{"formula": "reaction Al(N(CH3)2)3* + CuCl* → Al(N(CH3)2)3Cl* + Cu* on Al/Cu-terminated θ-CuAl2(101)", "xc": "optB88-vdW//rev-vdW-DF2", "remark": "the same calculation in rev-vdW-DF2 missed its lab check; the surface itself rearranges", "activation barrier from the separately adsorbed reactants [eV]": 1.18}
{"formula": "reaction Ir(EtCp)(cod)* + O* → Ir(cyclo[CH2CH2CHCHCH2CHCHCH])(EtCp)* + OH* on Ir(100)", "case": "cod: 1,5-cyclooctadiene", "xc": "r2SCAN+rVV10//rev-vdW-DF2", "remark": "the same calculation in rev-vdW-DF2 missed its lab check", "activation barrier from the separately adsorbed reactants [eV]": 1.02}
{"formula": "the reaction Ru(CH2CHCH2)2(cod)* + O* → Ru(CH2CHCH2)(CH2CCH2)(cod)* + OH* on Ru(0001) precovered with 7.5 O per nm²", "case": "1.59 nm² cell, cod: 1,5-cyclooctadiene", "xc": "rev-vdW-DF2", "remark": "this method missed its lab check on clean surfaces' barriers", "activation barrier from the separately adsorbed reactants [eV]": 1.56}